Formula; System; Functional; Remark; d(Nb–O) between the attacked and leaving atoms [Å]; Distance between the attacked Nb and the F of the molecule [Å]; r(F_mol···H_transferred) [Å]; Separation between the departing oxygen and the hydrogen being transferred [Å]
non-crystalline Nb2O5; reaction Nb-O + HF → Nb-F + H-O of one molecule with one Nb-O bond, product state at one 3.99 Å bond chosen for a low-energy transition state, attacked Nb bonded to 6 O, leaving O bonded to 2 Nb at 55° and 167° to that bond; r2SCAN+rVV10; "a learned potential made the glass; other bonds change too; the molecule falls apart with no barrier; the attacked bond doesn't fully break"; 3.75; 1.89; 2.00; 0.98